Simulation summary

Compound & Symmetry & Theory & Result \\
\hline
ZnCoSc4 & #216 & DFT-r2SCAN & zz component of the Co electric-field-gradient tensor in its principal axis system 7.01 ×10²¹ V/m²; quadrupole asymmetry parameter for cobalt 0.02; Co quadrupolar coupling constant C_Q (absolute value) 71.2 MHz; highest ν_NQR(Co) 15.2 MHz; zz component of the Zn electric-field-gradient tensor in its principal axis system -0.39 ×10²¹ V/m²; quadrupole asymmetry parameter for zinc 0.06 \\
K2CdBr2F2 & I4/mmm & r²SCAN+rVV10 & zz component of the K electric-field-gradient tensor in its principal axis system 0.97 ×10²¹ V/m²; quadrupole asymmetry parameter for potassium 0.00; K quadrupolar coupling constant C_Q (absolute value) 1.42 MHz; highest ν_NQR(K) 0.708 MHz; zz component of the Cd electric-field-gradient tensor in its principal axis system -3.14 ×10²¹ V/m²; quadrupole asymmetry parameter for cadmium 0.00 \\
LuTe3 (lutetium tritelluride) & #63 & r²SCAN+rVV10 & zz component of the Lu electric-field-gradient tensor in its principal axis system -3.30 ×10²¹ V/m²; quadrupole asymmetry parameter for lutetium 0.18; Lu quadrupolar coupling constant C_Q (absolute value) 278 MHz; highest ν_NQR(Lu) 59.4 MHz \\
PdNiAg2O4 & #10 & r²SCAN+U & zz component of the Ni electric-field-gradient tensor in its principal axis system 3.64 ×10²¹ V/m²; quadrupole asymmetry parameter for nickel 0.15; Ni quadrupolar coupling constant C_Q (absolute value) 14.3 MHz; highest ν_NQR(Ni) 7.16 MHz \\
Al5Ga8Zn & #82 & DFT-r2SCAN & zz component of the Zn electric-field-gradient tensor in its principal axis system -4.53 ×10²¹ V/m²; quadrupole asymmetry parameter for zinc 0.00; Zn quadrupolar coupling constant C_Q (absolute value) 13.4 MHz; highest ν_NQR(Zn) 4.01 MHz \\
Sr5La5CuNi4O20 & P1 & r²SCAN+U & zz component of the Cu electric-field-gradient tensor in its principal axis system 4.98 ×10²¹ V/m²; quadrupole asymmetry parameter for copper 0.06; Cu quadrupolar coupling constant C_Q (absolute value) 26.5 MHz; highest ν_NQR(Cu) 13.3 MHz \\
C14H18Cl2N2O2Ti & #9 & r²SCAN+rVV10 & zz component of the Ti electric-field-gradient tensor in its principal axis system -6.74 ×10²¹ V/m²; quadrupole asymmetry parameter for titanium 0.83; Ti quadrupolar coupling constant C_Q (absolute value) 40.3 MHz; highest ν_NQR(Ti) 8.00 MHz \\
Li4GeSiO6 & C2 & DFT-r2SCAN & zz component of the Ge electric-field-gradient tensor in its principal axis system 1.52 ×10²¹ V/m²; quadrupole asymmetry parameter for germanium 0.18; Ge quadrupolar coupling constant C_Q (absolute value) 7.18 MHz; highest ν_NQR(Ge) 1.19 MHz; zz component of the Si electric-field-gradient tensor in its principal axis system -0.38 ×10²¹ V/m²; quadrupole asymmetry parameter for silicon 0.73 \\
AlW4Nb5 & #123 & DFT-r2SCAN & zz component of the Al electric-field-gradient tensor in its principal axis system -0.49 ×10²¹ V/m²; quadrupole asymmetry parameter for aluminum 0.00; Al quadrupolar coupling constant C_Q (absolute value) 1.73 MHz; highest ν_NQR(Al) 0.519 MHz \\
ScPd4Zn3 & R-3m & DFT-r2SCAN & zz component of the Sc electric-field-gradient tensor in its principal axis system 0.07 ×10²¹ V/m²; quadrupole asymmetry parameter for scandium 0.00; Sc quadrupolar coupling constant C_Q (absolute value) 0.353 MHz; highest ν_NQR(Sc) 0.076 MHz \\
PaKRb2Se4 & #10 & r²SCAN+rVV10 & zz component of the K electric-field-gradient tensor in its principal axis system -1.52 ×10²¹ V/m²; quadrupole asymmetry parameter for potassium 0.80; K quadrupolar coupling constant C_Q (absolute value) 2.22 MHz; highest ν_NQR(K) 1.22 MHz; zz component of the Pa electric-field-gradient tensor in its principal axis system -27.8 ×10²¹ V/m²; quadrupole asymmetry parameter for protactinium 0.89 \\
NaSbF4 & P21/c & r²SCAN+rVV10 & zz component of the Na electric-field-gradient tensor in its principal axis system -0.54 ×10²¹ V/m²; quadrupole asymmetry parameter for sodium 0.30; Na quadrupolar coupling constant C_Q (absolute value) 1.35 MHz; highest ν_NQR(Na) 0.684 MHz; zz component of the Sb electric-field-gradient tensor in its principal axis system -33.2 ×10²¹ V/m²; quadrupole asymmetry parameter for antimony 0.33 \\